DFT results

tetragonal lanthanum cobalt ruthenium germanide (La2Co3RuGe4) (P-4m2), point defect V_Ge[0] (next to 2 Co and 2 Ru), 30-atom cell, from the pure elements by optPBE-vdW (remark: doubtful: it includes the strain energy of another functional's geometry) => E_f 2.5 eV
La3Rh9B2Ge (P-3m1), neutral Rh vacancy (14-fold site), 30-atom cell, from the pure elements by DFT (PBEsol) => E_f 1.1 eV
CdZn3S3Se (P3m1), neutral S vacancy (site 3 of 6), 48-atom cell, from the pure elements by PET-OMat-S (machine-learned potential) => E_f 3.2 eV
tetragonal copper chromium selenide (CuCr5Se8) (I-4m2), point defect V_Cr[0] (6-fold site), 28-atom cell, from the pure elements by MACE-MPA-0 (machine-learned potential) => E_f 2.3 eV